Calculated properties

crystal & system & method & remark & quadrupole coupling C_Q of ⁶⁷Zn [MHz] & field-gradient asymmetry η \\
\hline
amorphous InGaZnO4 cooled from the melt at 270 K/ps & Zn atom (neighbours O at 1.93, 2.03 and 2.06 Å; H at 1.72 Å; nearest metal Ga at 2.78 Å; 1.72 Å from the defect) at an O vacancy holding one H (charge -1; as H on metal; the missing O was bonded to 2 In and 2 Zn; nearest metals Zn at 1.9 Å, In at 2.0 Å, In at 2.5 Å, Zn at 2.8 Å and In at 3.5 Å) & LAK on r²SCAN geometries & such values missed their lab check; a learned potential made the glass; metals trap two of the electrons, and in HSE06 such forms are almost never as stable as charge +1; includes a lasting rearrangement of the glass & -19.7 & 0.76 \\